{"formula": "SrV2O5", "sg": "Pmmn", "case": "(101) surface", "xc": "r²SCAN+rVV10", "valence band maximum below the vacuum level [eV]": 3.97}
{"formula": "Ca4N2HBr", "sg": "R-3m", "case": "(0001) surface", "xc": "r2SCAN meta-GGA", "valence band maximum below the vacuum level [eV]": 5.69}
{"formula": "Ga2Na2S3", "sg": "C2/m", "case": "(131) surface", "xc": "r²SCAN+rVV10", "valence band maximum below the vacuum level [eV]": 4.79}
{"formula": "tetragonal BaF4Sn", "case": "(001) surface", "xc": "r²SCAN+rVV10", "valence band maximum below the vacuum level [eV]": 5.95}
{"formula": "CMnNa3O7P", "sg": "P2_1/m", "case": "(010) surface", "xc": "r²SCAN+U+rVV10", "valence band maximum below the vacuum level [eV]": 4.18}
{"formula": "Ga4SnSb2Se", "sg": "I-42m", "case": "(102) surface", "xc": "r²SCAN+rVV10", "valence band maximum below the vacuum level [eV]": 4.83}
{"formula": "GeO5Sr3", "sg": "I4cm", "case": "(100) surface", "xc": "r2SCAN meta-GGA", "valence band maximum below the vacuum level [eV]": 2.34}
{"formula": "CdInPSe", "sg": "R3m", "case": "(11-20) surface", "xc": "r²SCAN+rVV10", "valence band maximum below the vacuum level [eV]": 5.70}
{"formula": "BrNZr", "sg": "R-3m", "case": "(0001) surface", "xc": "r²SCAN+D4", "valence band maximum below the vacuum level [eV]": 6.50}
{"formula": "Ag2CdSe4Si", "sg": "I-42m", "case": "(001) surface", "xc": "r²SCAN+rVV10", "valence band maximum below the vacuum level [eV]": 5.16}
{"formula": "GdHS2", "sg": "P2_1/c", "case": "(100) surface", "xc": "r²SCAN+rVV10", "valence band maximum below the vacuum level [eV]": 5.99}
{"formula": "KHC5O4S2", "sg": "P2_1/c", "case": "(001) surface", "xc": "r2SCAN meta-GGA", "valence band maximum below the vacuum level [eV]": 4.68}